Computed values

trigonal W2C in P-31m, Zr in solid solution, Δμi ≤ 0 and vacancy E_f ≥ 0 as the only bounds on the rich limits, no limits from other compounds by PBEsol on r²SCAN geometries (remark: the same calculation in r2SCAN missed its lab check) -> Q (V_W mechanism, equilibrium, W-rich, from the most stable site) 5.01 eV, equilibrium activation energy for diffusion by the W vacancy mechanism, relative to its most stable site (C-rich limit) 4.90 eV